First-principles data

Crystal, Case, Method, H-N distance at the transition state (a bond that the reaction forms) [Å], O-H distance at the transition state (a bond that the reaction breaks) [Å], Lower bound on the transition state's imaginary frequency [cm-1], Zero-point correction to the transition-state energy (relative to the separated reactants) [eV]
pristine TiN(100), "reaction Si(nBu)(OH)3 → C4H11O3Si* + H* (by O-H scission, with the H going to the surface's N; Si(nBu)(OH)3 = butyltrihydroxysilane), 1.16 nm² cell", r²SCAN+rVV10, 1.37, 1.16, 838, -0.08